Computed values

formula & symmetry & case & theory & remark & relaxation energy (charge 0, from the geometry of charge -1) [eV] & Huang Rhys factor (charge 0, from the geometry of charge -1) & effective phonon energy (charge 0, along the 0/-1 configuration coordinate) [meV] & relaxation energy (charge -1, from the geometry of charge 0) [eV] & Huang Rhys factor (charge -1, from the geometry of charge 0) & effective phonon energy (charge -1, along the 0/-1 configuration coordinate) [meV] \\
\hline
β-silicon nitride & P63/m & P_Si-V_N pair, on N bonded to 3 Si at 1.74 Å on average, magnetization 0 μB per cell at charge 0 and 1 μB per cell at charge -1 & DFT-r2SCAN & one charge is never the lowest (negative U); such values missed their lab check & 1.09 & 19 & 50 & 0.99 & 18 & 49 \\